Simulation summary

Q: What does LAK on r²SCAN geometries give for an In atom (bonded to 5 O; 3.62 Å from the defect) at interstitial H (charge +1; as a hydroxyl; nearest metals Zn at 2.4 Å, Zn at 2.4 Å, Zn at 2.4 Å, Ga at 2.4 Å and In at 2.7 Å) in low-density a-InGaZnO4 model with ρ = 5.53 g·cm⁻³ (remark: such values missed their lab check, which had only other elements; a learned potential made the glass)?
A: The indium-115 quadrupolar coupling C_Q is 216 MHz.

Task: estimate the DFT-r2SCAN result for an O atom (bonded to 2 Ga and 1 Zn; 2.24 Å from the defect) at interstitial H (charge +1; as a hydroxyl; nearest metals Ga at 2.4 Å, Ga at 2.4 Å, Zn at 2.4 Å, Ga at 2.7 Å and Zn at 2.8 Å) in a-InGaZnO (In:Ga:Zn = 1:2:1) (remark: not checked against measurements; a learned potential made the glass; without the cell's charged background, about 0.2 eV higher per unit of positive charge; with the core hole its sign may differ).
Answer: initial-state O 1s core-level binding energy shift relative to the O average in the defect-free film 0.27 eV and initial-state O 1s core-level binding energy shift relative to the same atom in the defect-free structure 0.18 eV

Q: What does ωB97M-V//ωB97X-D3(BJ) give for the gas-phase dissociative ionization e⁻ + SiH2(NMe2) → SiH(NMe2) + H⁺ + 2 e⁻ (remark: not checked against measurements)?
A: The Eth (thermochemical, 0 K) is 15.49 eV.

Q: What does DFT-r2SCAN give for an In atom (bonded to 5 O; 2.03 Å from the defect) at an O vacancy (charge 0; the missing O was bonded to 4 In; nearest metals In at 2.0 Å, In at 2.1 Å, In at 2.3 Å, In at 2.4 Å and In at 3.5 Å) in amorphous In-Zn oxide (In:Zn = 5:1) (remark: not checked against measurements; a learned potential made the glass; it may ionize in a larger cell; with the core hole its sign may differ)?
A: The initial-state In 1s core-level binding energy shift relative to the In average in the defect-free film is 0.33 eV and the initial-state In 1s core-level binding energy shift relative to the same atom in the defect-free structure is 0.27 eV.